At the r²SCAN+rVV10 level, the barium strontium arsenide BaSr2As2 (P-3m1) shows a dNN(Sr–As) of 3.08 Å and a dNN(Ba–As) of 3.51 Å. At the r²SCAN level, Na2Cu2TeO6 (C2/m) shows a dNN(Te–O) of 1.92 Å, a dNN(Cu–O) of 1.97 Å and a dNN(Na–O) of 2.29 Å. At the r²SCAN level, SrTcO3 (Pnma) shows a dNN(Tc–O) of 2.00 Å and a dNN(Sr–O) of 2.54 Å. According to r²SCAN, the gallium titanium nitride GaTi4N3 (P6_3/mmc) has a dNN(Ti–N) of 2.07 Å and a dNN(Ga–Ti) of 2.77 Å. At the r²SCAN level, Ba3MgGeN4 (Pnna) shows a dNN(Ge–N) of 1.90 Å, a dNN(Mg–N) of 2.12 Å and a dNN(Ba–N) of 2.72 Å. At the r²SCAN level, cubic perovskite rubidium calcium hydride shows a dNN(Ca–H) of 2.26 Å and a dNN(Rb–H) of 3.19 Å. According to r²SCAN+rVV10, Al2TeS2 (I4_1md) has a dNN(Al–S) of 2.27 Å and a dNN(Al–Te) of 2.56 Å. At the r²SCAN+rVV10 level, α-hafnium nitride bromide shows a dNN(Hf–N) of 2.12 Å and a dNN(Hf–Br) of 2.73 Å. According to r²SCAN, NaAlW2O8 (C2/c) has a dNN(W–O) of 1.74 Å, a dNN(Al–O) of 1.87 Å and a dNN(Na–O) of 2.37 Å. According to r²SCAN+rVV10, BiNF3 (C2/c) has a smallest nitrogen–nitrogen separation d_min of 1.09 Å and a dNN(Bi–F) of 2.09 Å. At the r²SCAN level, CsKNa2Li12Si4O16 (I4/m) shows a dNN(Si–O) of 1.63 Å, a dNN(Li–O) of 1.90 Å, a dNN(Na–O) of 2.49 Å, a dNN(K–O) of 2.85 Å and a dNN(Cs–O) of 3.08 Å. At the r²SCAN level, NiCN2 (nickel cyanamide) (P6_3/mmc) shows a dNN(C–N) of 1.23 Å and a dNN(Ni–N) of 2.11 Å.